According to HSE06 + Boltzmann transport with a constant mean free path, hexagonal Hf2S (P63/mmc) (structure optimized with r2SCAN) (remark: the same calculation in r2SCAN missed its lab check) has a low-field ordinary Hall constant at 295 K for a field applied along the a direction (positive if hole-like) of -15.7 ×10⁻¹⁰ m³/C, an ordinary Hall coefficient R0 in the low-field limit (T = 295 K, H ∥ c, negative for electrons) of 2.17 ×10⁻¹⁰ m³/C and a direction-averaged initial slope dρ_H/dB of the ordinary Hall resistivity at 295 K (negative if electron-like) of -9.71 ×10⁻¹⁰ m³/C.
At the r2SCAN + Boltzmann transport with a constant mean free path level, Lu3Ni8Al (P63/mmc) (r2SCAN structure) (remark: this method missed its lab check; the bands' parts of the mean Hall coefficient nearly cancel, so unequal scattering could change even its sign) shows a low-field ordinary Hall constant at 295 K for a field applied along the a direction (positive if hole-like) of -0.876 ×10⁻¹⁰ m³/C, an ordinary Hall coefficient R0 in the low-field limit (T = 295 K, H ∥ c, negative for electrons) of 12.4 ×10⁻¹⁰ m³/C and a direction-averaged initial slope dρ_H/dB of the ordinary Hall resistivity at 295 K (negative if electron-like) of 3.55 ×10⁻¹⁰ m³/C.
At the LAK + Boltzmann transport with a constant relaxation time level, orthorhombic Li2La2Si3 (Cmcm) (r2SCAN-relaxed structure, a < c < b) (remark: the same calculation in r2SCAN missed its lab check on Hall coefficients for a constant mean free path; the mean Hall coefficient's sign depends on the scattering that is assumed; so anisotropic that a polycrystal's value can lie far from the mean) shows a low-field ordinary Hall constant at 295 K for a field applied along the a direction (positive if hole-like) of -18.4 ×10⁻¹⁰ m³/C, a weak-field ordinary Hall coefficient at 295 K with the magnetic field along the b axis of 35.6 ×10⁻¹⁰ m³/C, an ordinary Hall coefficient R0 in the low-field limit (T = 295 K, H ∥ c, negative for electrons) of 16.6 ×10⁻¹⁰ m³/C and a direction-averaged initial slope dρ_H/dB of the ordinary Hall resistivity at 295 K (negative if electron-like) of 11.3 ×10⁻¹⁰ m³/C.
According to r2SCAN + Boltzmann transport with a constant mean free path, Ti3Pd5 (P4/mmm) (r2SCAN structure) (remark: this method missed its lab check; the lattice has imaginary phonons at 295 K in one or more functionals; the mean Hall coefficient's sign depends on the scattering that is assumed; the bands' parts of the mean Hall coefficient nearly cancel, so unequal scattering could change even its sign; so anisotropic that a polycrystal's value can lie far from the mean) has a low-field ordinary Hall constant at 295 K for a field applied along the a direction (positive if hole-like) of 0.219 ×10⁻¹⁰ m³/C, an ordinary Hall coefficient R0 in the low-field limit (T = 295 K, H ∥ c, negative for electrons) of 1.10 ×10⁻¹⁰ m³/C and a direction-averaged initial slope dρ_H/dB of the ordinary Hall resistivity at 295 K (negative if electron-like) of 0.512 ×10⁻¹⁰ m³/C.
At the r2SCAN with spin–orbit coupling + Boltzmann transport with a constant mean free path level, monoclinic CaPtSi (P21/c) (r²SCAN geometry, b < a < c setting) (remark: the same calculation in r2SCAN missed its lab check; a component's sign depends on the scattering that is assumed) shows a direction-averaged initial slope dρ_H/dB of the ordinary Hall resistivity at 295 K (negative if electron-like) of 2.75 ×10⁻¹⁰ m³/C.
At the LAK + Boltzmann transport with a constant relaxation time level, hexagonal CaCdPb (P-62m) (structure optimized with r2SCAN) (remark: the same calculation in r2SCAN missed its lab check on Hall coefficients for a constant mean free path; a component's sign depends on the scattering that is assumed) shows a low-field ordinary Hall constant at 295 K for a field applied along the a direction (positive if hole-like) of 0.125 ×10⁻¹⁰ m³/C, an ordinary Hall coefficient R0 in the low-field limit (T = 295 K, H ∥ c, negative for electrons) of -1.27 ×10⁻¹⁰ m³/C and a direction-averaged initial slope dρ_H/dB of the ordinary Hall resistivity at 295 K (negative if electron-like) of -0.341 ×10⁻¹⁰ m³/C.
At the LAK + Boltzmann transport with a constant mean free path level, tetragonal Zr5Te4 (I4/m) (structure optimized with r2SCAN) (remark: the same calculation in r2SCAN missed its lab check; a component's sign depends on the scattering that is assumed) shows a low-field ordinary Hall constant at 295 K for a field applied along the a direction (positive if hole-like) of -0.675 ×10⁻¹⁰ m³/C, an ordinary Hall coefficient R0 in the low-field limit (T = 295 K, H ∥ c, negative for electrons) of 5.33 ×10⁻¹⁰ m³/C and a direction-averaged initial slope dρ_H/dB of the ordinary Hall resistivity at 295 K (negative if electron-like) of 1.33 ×10⁻¹⁰ m³/C.
At the LAK + Boltzmann transport with a constant relaxation time level, trigonal NiCuSb2 (P-3m1) (structure optimized with r2SCAN) (remark: the same calculation in r2SCAN missed its lab check on Hall coefficients for a constant mean free path; the mean Hall coefficient's sign depends on the scattering that is assumed) shows a low-field ordinary Hall constant at 295 K for a field applied along the a direction (positive if hole-like) of 0.227 ×10⁻¹⁰ m³/C, an ordinary Hall coefficient R0 in the low-field limit (T = 295 K, H ∥ c, negative for electrons) of 0.683 ×10⁻¹⁰ m³/C and a direction-averaged initial slope dρ_H/dB of the ordinary Hall resistivity at 295 K (negative if electron-like) of 0.379 ×10⁻¹⁰ m³/C.